DFT results

* BaPdMoO6 in P312: r²SCAN Mo quadrupolar coupling magnitude 2.73 MHz, frequency of the uppermost Mo NQR line 0.818 MHz, Vzz(O) 8.96 ×10²¹ V/m², asymmetry parameter of the electric field gradient at O 0.29, O quadrupolar coupling magnitude 5.55 MHz, frequency of the uppermost O NQR line 1.64 MHz